{"formula": "Ag4RhSc5", "sg": "P4/mmm", "xc": "DFT (r2SCAN)", "Sc 3d orbital occupancy per atom": 1.8, "occupied Sc 3d band center relative to the Fermi level [eV]": -1.93, "Rh 4d orbital occupancy per atom": 8.5, "occupied Rh 4d band center relative to the Fermi level [eV]": -2.83, "Ag 4d orbital occupancy per atom": 9.7, "occupied Ag 4d band center relative to the Fermi level [eV]": -5.39}
{"formula": "TiLiKI6", "sg": "P312", "xc": "r2SCAN+rVV10", "K 3p orbital occupancy per atom": 6.0, "potassium 3p band centre (filled states only, valence band top at zero) [eV]": -12.87, "Ti 3d orbital occupancy per atom": 2.6, "titanium 3d band centre (filled states only, valence band top at zero) [eV]": -2.15, "I 5p orbital occupancy per atom": 5.4, "iodine 5p band centre (filled states only, valence band top at zero) [eV]": -1.42}
{"formula": "Ni9La2Sb", "sg": "Cmmm", "xc": "DFT (r2SCAN)", "La 5d orbital occupancy per atom": 2.5, "occupied La 5d band center relative to the Fermi level [eV]": -2.85, "La 4f orbital occupancy per atom": 0.3, "occupied La 4f band center relative to the Fermi level [eV]": -1.83, "Ni 3d orbital occupancy per atom": 8.9, "occupied Ni 3d band center relative to the Fermi level [eV]": -1.79}
{"formula": "Pt2CaGe2", "sg": "P4/nmm", "xc": "DFT (r2SCAN)", "Pt 5d orbital occupancy per atom": 9.0, "occupied Pt 5d band center relative to the Fermi level [eV]": -3.96, "Ge 4s orbital occupancy per atom": 1.5, "occupied Ge 4s band center relative to the Fermi level [eV]": -9.24, "Ge 4p orbital occupancy per atom": 3.0, "occupied Ge 4p band center relative to the Fermi level [eV]": -3.94}
{"formula": "Rh2Ca2Ge", "sg": "C2/c", "xc": "DFT (r2SCAN)", "Rh 4d orbital occupancy per atom": 8.7, "occupied Rh 4d band center relative to the Fermi level [eV]": -2.21, "Ge 4s orbital occupancy per atom": 1.6, "occupied Ge 4s band center relative to the Fermi level [eV]": -8.92, "Ge 4p orbital occupancy per atom": 3.1, "occupied Ge 4p band center relative to the Fermi level [eV]": -3.31}
{"formula": "PuZnAcO6", "sg": "P312", "xc": "r2SCAN+U", "Zn 3d orbital occupancy per atom": 9.9, "zinc 3d band centre (filled states only, valence band top at zero) [eV]": -4.45, "Ac 6d orbital occupancy per atom": 0.9, "actinium 6d band centre (filled states only, valence band top at zero) [eV]": -2.68, "Ac 5f orbital occupancy per atom": 0.4, "actinium 5f band centre (filled states only, valence band top at zero) [eV]": -2.02}
{"formula": "InCuHf4N2", "sg": "P-6m2", "xc": "DFT (r2SCAN)", "In 5p orbital occupancy per atom": 2.2, "occupied In 5p band center relative to the Fermi level [eV]": -3.02, "N 2p orbital occupancy per atom": 4.0, "occupied N 2p band center relative to the Fermi level [eV]": -5.67}
{"formula": "Al8Sr", "sg": "I4/mmm", "xc": "DFT (r2SCAN)", "Al 3p orbital occupancy per atom": 2.1, "occupied Al 3p band center relative to the Fermi level [eV]": -3.82}
{"formula": "tavorite-type LiCrPO4F", "xc": "r2SCAN+U", "Cr 3d orbital occupancy per atom": 4.0, "chromium 3d band centre (filled states only, valence band top at zero) [eV]": -2.67, "P 3p orbital occupancy per atom": 1.0, "phosphorus 3p band centre (filled states only, valence band top at zero) [eV]": -5.95, "O 2p orbital occupancy per atom": 5.1, "oxygen 2p band centre (filled states only, valence band top at zero) [eV]": -3.69}
{"formula": "La4AlSi3", "sg": "Pmm2", "xc": "DFT (r2SCAN)", "Si 3p orbital occupancy per atom": 2.9, "occupied Si 3p band center relative to the Fermi level [eV]": -2.48}
{"formula": "LaAgBiO", "sg": "P4/nmm", "xc": "DFT (r2SCAN)", "La 5d orbital occupancy per atom": 1.3, "occupied La 5d band center relative to the Fermi level [eV]": -4.22, "La 4f orbital occupancy per atom": 0.2, "occupied La 4f band center relative to the Fermi level [eV]": -3.46, "Ag 4d orbital occupancy per atom": 9.9, "occupied Ag 4d band center relative to the Fermi level [eV]": -4.55}
{"formula": "perovskite TaSrO2N", "sg": "I4/mcm", "xc": "DFT (r2SCAN)", "Ta 5d orbital occupancy per atom": 2.5, "tantalum 5d band centre (filled states only, valence band top at zero) [eV]": -4.54, "O 2p orbital occupancy per atom": 5.0, "oxygen 2p band centre (filled states only, valence band top at zero) [eV]": -4.39, "N 2p orbital occupancy per atom": 4.4, "nitrogen 2p band centre (filled states only, valence band top at zero) [eV]": -1.82}
{"formula": "Al5Ga2La2", "sg": "P4/mmm", "xc": "DFT (r2SCAN)", "La 5d orbital occupancy per atom": 2.6, "occupied La 5d band center relative to the Fermi level [eV]": -2.28, "La 4f orbital occupancy per atom": 0.1, "occupied La 4f band center relative to the Fermi level [eV]": -1.45, "Ga 4s orbital occupancy per atom": 1.0, "occupied Ga 4s band center relative to the Fermi level [eV]": -7.07}
{"formula": "C14H12ClIN2O4", "sg": "P-1", "xc": "r2SCAN+rVV10", "C 2p orbital occupancy per atom": 2.6, "carbon 2p band centre (filled states only, valence band top at zero) [eV]": -4.73, "H 1s orbital occupancy per atom": 0.7, "hydrogen 1s band centre (filled states only, valence band top at zero) [eV]": -4.89, "O 2p orbital occupancy per atom": 4.4, "oxygen 2p band centre (filled states only, valence band top at zero) [eV]": -3.47}
{"formula": "SnAu6Ba2Si", "sg": "R-3m", "xc": "DFT (r2SCAN)", "Sn 5p orbital occupancy per atom": 3.4, "occupied Sn 5p band center relative to the Fermi level [eV]": -3.32, "Si 3p orbital occupancy per atom": 3.3, "occupied Si 3p band center relative to the Fermi level [eV]": -4.41}
{"formula": "YAsO", "sg": "Imm2", "xc": "DFT (r2SCAN)", "Y 4d orbital occupancy per atom": 1.3, "occupied Y 4d band center relative to the Fermi level [eV]": -4.89, "As 4s orbital occupancy per atom": 1.7, "occupied As 4s band center relative to the Fermi level [eV]": -11.19, "As 4p orbital occupancy per atom": 3.4, "occupied As 4p band center relative to the Fermi level [eV]": -3.38}